DFT results

Compound; Symmetry; System; Method; Remark; Electron affinity χ [eV]; experimental value
InGaS2; Pmn21; (100) surface, 5.7 Å film; GGA-PBEsol; -; 4.81; -
Sb2Te3; R-3m; 2D sheet, 1 layer thick; HSE06+D3(BJ); -; 4.08; -
VNbO4; P21/c; (010) surface, 4.7 Å film; GGA-PBEsol; -; 5.02; -
RbCs2I3 (110) surface; I4/mmm; slab thickness = 15.1 Å; HSE06@PBE; -; 1.31; -
wurtzite CdO (10-10) surface; -; slab thickness = 12.6 Å; r²SCAN; -; 5.18; -
In2SeS (100) surface; Pmn2_1; slab thickness = 8.1 Å; GGA-PBEsol; -; 4.53; -
SnSSe; C2/m; 2D sheet, 2-layer stack; DFT-LDA; -; 5.42; -
Sn3Se2Te; P-3m1; (11-20) surface, 8.7 Å film; HSE06@PBE; -; 3.65; -
antifluorite Na2Te (111) surface; -; slab thickness = 12.3 Å; DFT-LDA; -; 2.18; -
rutile-type MgH2 (001) surface; -; slab thickness = 6.0 Å; PBE+D3; -; 1.90; -
BaPI (010) surface; Cc; slab thickness = 7.6 Å; GGA-PBE; doubtful: the cells may differ in a second way, such as a distortion that only some of them made, so their differences needn't come from the stated change; 3.84; -
AlN (110) surface; F-43m; slab thickness = 15.6 Å; PBE0@PBE; -; 2.29; AlN (P63mc): electron affinity = 1.9 eV